DFT results

Compound & System & Theory & Remark & Result \\
\hline
SiI$_{2}$CH$_{3}$ adsorbate on Mo$_{5}$Si$_{3}$(110), Si-terminated & - & rev-vdW-DF2 & some starts fell apart, so it may be short-lived & smallest bond length between Si of the adsorbate and Mo of the surface 2.50 Å; shortest bond from adsorbate Si to surface Si 2.85 Å; smallest bond length between I of the adsorbate and Mo of the surface 2.90 Å; C-H bond length of the adsorbed species 1.10 Å; C-Si bond length of the adsorbed species 1.89 Å; r$_{max}$(Si–I), adsorbate-internal bonds 2.65 Å \\
SiH2I adsorbed on Si-terminated Mo3Si(110) precovered with 3.7 N(CH3)2 per nm² & 1.35 nm² cell & rev-vdW-DF2 & the search may have missed a lower arrangement of the layer & smallest bond length between Si of the adsorbate and Mo of the surface 2.50 Å; shortest bond from adsorbate Si to surface Si 2.61 Å; smallest bond length between H of the adsorbate and Mo of the surface 1.87 Å; r$_{max}$(Si–H), adsorbate-internal bonds 1.65 Å; Si-I bond length of the adsorbed species 2.62 Å \\